{"formula": "interstitial O near the a-SiO2/a-InGaZnO4 interface", "case": "site 5.7 Å into a-InGaZnO4 as measured from interface 1, bonding partners 1 In + 1 O + 1 Zn and 2 Ga + 1 In + 1 Zn in charge states +2 and -2, respectively", "xc": "r2SCAN", "remark": "one site in one model; a metastable level in HSE06; the glass itself may hold the carrier; the defect moves or rebonds away from this site; its depth differs with its charge; the same calculation in HSE06 missed its lab check", "E(+1/0) − E_V, with E_V of amorphous InGaZnO4 [eV]": 0.27}
{"formula": "O vacancy with added N near the amorphous Al2O3/amorphous InGaZnO4 interface", "case": "2.0 Å into the a-Al2O3 from interface 2", "xc": "TASK", "remark": "one site in one model; the glass itself may hold the carrier; the passivant doesn't stay bonded at the defect; includes a wider rearrangement of the stack; an unsure charge correction; its depth differs with its charge; the same calculation in HSE06 missed its lab check", "E(+4/+1) − E_V, with E_V of amorphous InGaZnO4 [eV]": 0.52}